DFT results

Task: estimate the ωB97X-D3(BJ) result for the protolytic elimination of HF from W(CH₃O)₂F₄ + CH₃OH to form W(CH₃O)₃F₃ in the gas phase.
Answer: newly formed W–O bond distance in product 1 1.85 Å, Mayer bond order of the new W-O bond in the first product 1.21, net atomic charge of W in the first product by Hirshfeld partitioning 0.88 e, newly formed H–F bond distance in product 2 0.93 Å and BO_Mayer(H–F) of the new bond in product 2 0.97

Q: What does B3LYP-D4/C-PCM give for the second intermediate in the aqueous cleavage of the W-O bond of WO2(OH)-OWO2OH (a cluster model of WO3) by HF2⁻ (6 further explicit waters, etchant at 1 mol/L, a path on which the metal first binds the new group; at this point: with the bond whole and a new group other than water on the metal)?
A: The W–O_LG distance (LG: leaving group) is 1.904 Å.